Calculated properties

LAK on r2SCAN geometries predicts that a Zn atom (bonded to 4 O; 3.76 Å from the defect) at an O vacancy (charge 0; the missing O was bonded to 3 In and 1 Zn; nearest metals In at 1.7 Å, Zn at 2.0 Å, In at 2.5 Å, In at 2.9 Å and In at 2.9 Å) in low-density amorphous InGaZnO₄ (5.53 g/cm³) (remark: such values missed their lab check; a learned potential made the glass; the sign means little, as η is near 1) has a quadrupole coupling C_Q of ⁶⁷Zn of 24.2 MHz.